Computed values

an interstitial H2 molecule in amorphous Ga-Zn oxide (Ga:Zn = 2:1), mean over sites beside voids
functional: HSE06 (relaxed in HSE06) + transition-state theory with r²SCAN prefactors
remark: a learned potential made the glass; not checked against measurements
log₁₀(k/s⁻¹), H2 to M–H + hydroxyl via the lowest barrier, charge state 0, 100 °C: 2.4